DFT results

Formula; Case; Theory; Remark; Result
amorphous InGaZnO4 of low density (5.24 g/cm³); "In atom (bonded to 6 O; 3.36 Å from the defect) (the lower in coupling of 2 such) at an O vacancy holding two H (charge 0; as two H on metals; the missing O was bonded to 2 Ga and 1 Zn; nearest metals Ga at 1.9 Å, Zn at 2.1 Å, Ga at 2.2 Å, In at 3.4 Å and Ga at 3.7 Å)"; HSE06 on r2SCAN geometries; "such values missed their lab check, which had only other elements; a learned potential made the glass"; QCC C_Q for In-115 -288 MHz
amorphous In-Ga-Zn oxide (In:Ga:Zn = 1:1:2); In atom (bonded to 5 O at 2.09 to 2.21 Å), defect-free, quenched sample 6; r2SCAN; "such values missed their lab check, which had only other elements; a learned potential made the glass"; "QCC C_Q for In-115 215 MHz; quadrupole asymmetry parameter η 0.65"